[DFT (PBE)] (100) polar orthorhombic hafnium dioxide surface [Pca2₁], 7.9 Å film: ionization potential (IP) = 7.1 eV
[HSE06@PBE] PbSnO₂ [P4/nmm], nanosheet, 1 layer (remark: doubtful): ionization potential (IP) = 5.0 eV
[SCAN] quartz (silicon dioxide) [P3₁21], (0001) facet, 12.9 Å film: ionization potential (IP) = 8.7 eV; vs expt.: SiO2 (amorphous): ionisation energy 9.4 eV
[optB88-vdW] (010) ordered Mg₀.₅Zn₀.₅O surface [Pmc2₁], 11.2 Å film: ionization potential (IP) = 5.1 eV